DFT results

Crystal, Space group, System, Theory, Result
K3SF, "Pm-3m, #221", -, evGW@r²SCAN, computed smallest valence-to-conduction band gap at the same k-point 5.446 eV; median optical transition energy 9.295 eV
Ti2SnSSe5, P3m1, on the lattice of Hf2SnSSe5, HSE06+D3(BJ), computed smallest valence-to-conduction band gap at the same k-point 0.833 eV